Task: estimate the r2SCAN+SOC result for the (010) surface of LaScC in Pmmn (9.2 Å film).
Answer: density of states within about 0.2 eV of the Fermi level 0.800 states/eV per atom

Task: estimate the BEEF-vdW result for rhombohedral In₄AlN₂As₃ in R3m, #160.
Answer: density of states within about 0.2 eV of the Fermi level 0.134 states/eV per atom